First-principles data

According to r2SCAN-D4/SMD//B3LYP-D4, the aqueous cleavage of the Si-Cl bond of Si(SiH3)3-Cl (a cluster model of silicon after a halogen's etch) by NH3 (3 further explicit waters, etchant at 1 mol/L, associative path) (remark: this method missed its lab check; rough, as its top isn't a saddle) has an activation free energy at 25 °C (largest rise from the reactants or any earlier minimum) of 51.0 kJ mol⁻¹ and a per-bond log10 TST rate (rate in s⁻¹) for 1 M etchant at T = 25 °C of 3.9.

At the ωB97M-V/C-PCM//B3LYP-D4 level, the aqueous cleavage of the Si-Si bond of SiH2(OH)-SiH2BH3⁻ (a cluster model of boron-doped silicon) by water (3 further explicit waters, in pure water, an alternative to the lowest path found, associative path) (remark: this method missed its lab check) shows an activation free energy at 25 °C (largest rise from the reactants or any earlier minimum) of 185.1 kJ mol⁻¹.